Calculated properties

HSE06 on r2SCAN geometries run on a-Ga-Zn-O (cation ratio Ga:Zn = 5:1), Ga atom (bonded to 4 O at 1.82 to 1.90 Å) (the lower in coupling of 2 such), sample 5, generated by quenching, no defect introduced (remark: such values missed their lab check; a learned potential made the glass) finished: NQCC C_Q for Ga-71 = -12.6 MHz
r2SCAN run on amorphous Ga-Zn oxide (Ga:Zn = 1:1), Ga atom (bonded to 5 O at 1.90 to 2.05 Å), defect-free, quenched sample 4 (remark: such values missed their lab check; a learned potential made the glass) finished: NQCC C_Q for Ga-71 = 9.7 MHz, EFG asymmetry parameter η = 0.41
HSE06 on r2SCAN geometries run on amorphous Ga-Zn oxide (Ga:Zn = 2:1), Ga atom (bonded to 4 O at 1.83 to 1.87 Å) (the higher in coupling of 2 such), defect-free, quenched sample 3 (remark: such values missed their lab check; a learned potential made the glass) finished: NQCC C_Q for Ga-71 = -10.7 MHz
LAK on r2SCAN geometries run on a-In-Ga-O (cation ratio In:Ga = 1:2), Ga atom (bonded to 4 O; 3.97 Å from the defect) at an O vacancy holding one H (charge +1; as H on metal; the missing O was bonded to 1 In and 2 Ga; nearest metals Ga at 1.9 Å, In at 2.2 Å, Ga at 2.3 Å, Ga at 3.1 Å and Ga at 3.7 Å) (remark: such values missed their lab check; a learned potential made the glass) finished: NQCC C_Q for Ga-71 = 6.4 MHz
r2SCAN run on amorphous Ga2O3, Ga atom (bonded to 4 O; 3.24 Å from the defect) at an O vacancy holding one H (charge -1; as H on metal; the missing O was bonded to 3 Ga; nearest metals Ga at 1.6 Å, Ga at 1.9 Å, Ga at 2.1 Å, Ga at 3.2 Å and Ga at 3.4 Å) (remark: such values missed their lab check; a learned potential made the glass; metals trap two of the electrons) finished: NQCC C_Q for Ga-71 = -16.4 MHz, EFG asymmetry parameter η = 0.46
LAK on r2SCAN geometries run on amorphous In-Ga-Zn oxide (In:Ga:Zn = 1:4:1), Ga atom (bonded to 5 O; to 4 O without the defect; 3.46 Å from the defect) at an O vacancy (charge +2; the missing O was bonded to 1 In and 2 Ga; nearest metals In at 1.8 Å, Ga at 2.2 Å, Ga at 2.5 Å, In at 3.2 Å and Ga at 3.5 Å) (remark: such values missed their lab check; a learned potential made the glass; includes a lasting rearrangement of the glass) finished: NQCC C_Q for Ga-71 = 22.2 MHz